CdNdAsO (P4/nmm)
functional: full matrix elements in PBEsol, on HSE06's bands
electron mobility from full matrix elements: 250 cm²/(V s)

ZnRbBr3 (Cmc21)
functional: r2SCAN+rVV10
net magnetic moment: 0.00 μB per atom

(103) Al2ZnRh3 surface (P4/mmm)
functional: r²SCAN
surface energy: 2.16 J/m²

BeZnSe2 (I-42d), temperature: 300, mass of: Be, mass: 65.4
functional: Boltzmann equation in the hybrid HSE06, with Be's mass set to 65.4
share of the lattice thermal conductivity that is tunnelling between modes at 300 K by the Boltzmann equation in HSE06, with one element's mass changed: 1.29 %
share of the heat-carrying phonons' scattering that is by four-phonon collisions at 300 K by the Boltzmann equation in HSE06, with one element's mass changed: 9.3 %
free path beyond which half of the heat is carried at 300 K by the Boltzmann equation in HSE06, with one element's mass changed: 130.3 nm
lattice thermal conductivity along a at 300 K by the Boltzmann equation in HSE06, with one element's mass changed: 18.61 W/(m K)
lattice thermal conductivity along b at 300 K by the Boltzmann equation in HSE06, with one element's mass changed: 18.61 W/(m K)
lattice thermal conductivity along c at 300 K by the Boltzmann equation in HSE06, with one element's mass changed: 17.78 W/(m K)